Computed values

NiZrO3 (space group R-3), +1.5% (10-10) biaxial strain, out-of-plane dimension fixed by PBEsol (remark: without LO-TO splitting) => maximum zone-center phonon frequency (no LO-TO splitting) 618 1/cm
Ta2NbSi2 (space group P4/mbm) by PET-OMAD-S (machine-learned potential) (remark: without LO-TO splitting) => maximum zone-center phonon frequency (no LO-TO splitting) 465 1/cm
Mn2FeSn3 (space group Cmmm) by PBEsol (remark: without LO-TO splitting) => maximum zone-center phonon frequency (no LO-TO splitting) 280 1/cm
VPtGe (space group P21/m), under biaxial strain of +4.5% in the (100) plane by r2SCAN (remark: without LO-TO splitting) => maximum zone-center phonon frequency (no LO-TO splitting) 280 1/cm